Compound & Case & Functional & Remark & out-of-plane polarization at the film center normalized to the bulk value [%] \\
\hline
polar tetragonal (P4mm) PbZr$_{0.5}$Ti$_{0.5}$O$_{3}$(001) slab between the (001) faces of two short-circuited rhodium electrodes & 17 cation planes (monodomain), PbO termination, ordered alloy, fcc rhodium electrodes strained to the film & r2SCAN+rVV10 & not checked against measurements; the electrode is strained by up to 6.0%; an interface reacted & 101 \\
ferroelectric o-phase (Pca21) Hf$_{0.5}$Zr$_{0.5}$O$_{2}$ (001) layer between two grounded O-terminated RuO$_{2}$ (100) contacts & 8 cation planes thick, ordered alloy, rutile RuO2 strained to fit the film, abrupt single-domain model, polarization counted from cubic fluorite, with 1/2 O added for each outermost cation at its top interface, polarized toward the top interface & r2SCAN+rVV10 & not checked against measurements & 107 \\
(0001)-oriented wurtzite Al$_{0.67}$Sc$_{0.33}$N between shorted (111)-oriented platinum electrodes & 8 cation planes thick, ordered alloy with zigzag chains of the rarer cation, fcc Pt strained to fit the film, single domain, with 1/3 O added for each outermost cation at its top interface, polarized toward the top interface & r2SCAN+rVV10 & not checked against measurements; an interface reacted & 95 \\
ferroelectric o-phase (Pca21) HfO$_{2}$ (001) layer between two grounded Ti-terminated TiN (111) contacts & 8 cation planes thick, rock-salt TiN strained to fit the film, abrupt single-domain model, polarization counted from cubic fluorite, with 1/2 O removed and 1/2 F added for each outermost cation at its top interface, polarized toward the top interface & r2SCAN+rVV10 & not checked against measurements & 97 \\